Simulation summary

decomposition of adsorbed Rh(C2H4)2 to adsorbed Rh(C2H4) and adsorbed C2H4 on the Rh(211) surface by rev-vdW-DF2 (remark: the barrier may be too low, as DFT didn't follow the whole path; an earlier saddle may be higher) => Rh-C distance in the transition state (breaking bond) 2.60 Å, magnitude of the transition state's imaginary frequency (rigid slab) 59 cm-1, net Bader charge on the adsorbate in the transition state -0.21 e, zero-point correction to the forward barrier -0.07 eV